Calculated properties

ωB97M-V/SMD//B3LYP-D4 with no outer waters run on [Ba(H3SiO4)(H2O)8]+ in aqueous media, capped square antiprismatic, singlet, ligand bound by 1 OH, protonated at O ×2 and coordinated O; ligand, in any protonation state: silicate finished: maximum Ba–OH₂ Wiberg bond index = 0.04